Calculated properties

Compound  Symmetry  Case  Functional  Remark  Result
SrCoRuGe2  I-4m2  neutral Co vacancy, 25-atom cell  r2SCAN+rVV10  -  density of states within about 0.4 eV of the Fermi energy 0.524 states/eV per atom
Ca4Cu3Al  Pmm2  neutral Al vacancy, 32-atom cell  HISS  -  density of states within about 0.4 eV of the Fermi energy 0.516 states/eV per atom
Hf2RhNiCu2Al2  P-4m2  neutral Hf-on-Ni antisite, 32-atom cell  LDA  -  density of states within about 0.4 eV of the Fermi energy 0.619 states/eV per atom
Fe6Pt3PdNi2  P4/mmm  Co substituting for Fe (site 1 of 3), 16.7% Co  AM05  -  density of states within about 0.4 eV of the Fermi energy 0.929 states/eV per atom; electron spin polarization in an energy window around E_F -54.19 %; total magnetization of the cell 18.44 μ_B; largest atomic spin magnetic moment 2.833 μ_B
Ca4AuAg2  No. 166  neutral silver vacancy, calculated in a cell of 28 atoms  r²SCAN  -  density of states within about 0.4 eV of the Fermi energy 0.663 states/eV per atom
TiSiNbGe3  C2  -  rev-vdW-DF2  -  density of states within about 0.4 eV of the Fermi energy 0.346 states/eV per atom
Sc3FeSi3  No. 12  -  optB88-vdW  -  density of states within about 0.4 eV of the Fermi energy 0.675 states/eV per atom
HfCo2P2  P-3m1  -  GGA-PBEsol  -  density of states within about 0.4 eV of the Fermi energy 0.699 states/eV per atom
FeNiB  No. 62  gallium incorporated on the boron sublattice, 12.5% Ga doping  GGA-PBEsol  -  density of states within about 0.4 eV of the Fermi energy 0.649 states/eV per atom; electron spin polarization in an energy window around E_F -42.40 %; total magnetization of the cell 18.96 μ_B; largest atomic spin magnetic moment 2.315 μ_B
Co5Pt7  No. 8  nickel incorporated on the cobalt sublattice (site 4 of 5), 1/15 substitution  r²SCAN  -  density of states within about 0.4 eV of the Fermi energy 0.822 states/eV per atom; electron spin polarization in an energy window around E_F -47.78 %; total magnetization of the cell 36.66 μ_B; largest atomic spin magnetic moment 2.220 μ_B
Ge4C  No. 166  antimony incorporated on the germanium sublattice (site 3 of 4), 1/24 substitution  GFN1-xTB (tight binding)  -  density of states within about 0.4 eV of the Fermi energy 0.121 states/eV per atom
MAX-phase Ta2GaC  -  arsenic incorporated on the gallium sublattice, 1/8 substitution  rev-vdW-DF2  -  density of states within about 0.4 eV of the Fermi energy 0.396 states/eV per atom
V2Rh9Al  No. 123  neutral rhodium on the vanadium site, calculated in a cell of 48 atoms  LDA  -  density of states within about 0.4 eV of the Fermi energy 0.896 states/eV per atom
RuPt4Pd  No. 123  -  HSE12  -  density of states within about 0.4 eV of the Fermi energy 0.815 states/eV per atom
Sc3P  Pnma  Hf substituting for Sc (3-fold site), 1 in 24  r2SCAN+D3(BJ)-ATM  -  density of states within about 0.4 eV of the Fermi energy 0.877 states/eV per atom
IrPd3Al4  No. 146  -  OFR2  -  density of states within about 0.4 eV of the Fermi energy 0.385 states/eV per atom
TaRe3S4Te4  No. 160  antimony incorporated on the tantalum sublattice, 1/4 substitution  HSEsol  -  density of states within about 0.4 eV of the Fermi energy 0.296 states/eV per atom
MnCu3N  No. 221  -  MS1  -  density of states within about 0.4 eV of the Fermi energy 0.560 states/eV per atom; electron spin polarization in an energy window around E_F -33.60 %; largest atomic spin magnetic moment 4.144 μ_B
rocksalt niobium monocarbide  No. 225  sodium incorporated on the niobium sublattice, 1/16 substitution  r2SCAN+SOC  -  density of states within about 0.4 eV of the Fermi energy 0.346 states/eV per atom
Ga3BN2As2  No. 8  neutral nitrogen on the boron site, calculated in a cell of 32 atoms  HSE  -  density of states within about 0.4 eV of the Fermi energy 0.054 states/eV per atom
Sc5Rh2Au  No. 69  neutral gold vacancy, calculated in a cell of 32 atoms  HSE  -  density of states within about 0.4 eV of the Fermi energy 0.669 states/eV per atom
Hf12Zn11CoN4  R3m  -  r2SCAN+SOC  doubtful: the average over energy may be far from the value at the Fermi level itself, and can even change the other way  density of states within about 0.4 eV of the Fermi energy 0.535 states/eV per atom
Zr5Pb3Se  No. 193  neutral selenium vacancy, calculated in a cell of 36 atoms  LDA  -  density of states within about 0.4 eV of the Fermi energy 0.562 states/eV per atom
L12 Ni3Sn  -  sodium incorporated on the nickel sublattice, 1/24 substitution  HSE  -  density of states within about 0.4 eV of the Fermi energy 0.340 states/eV per atom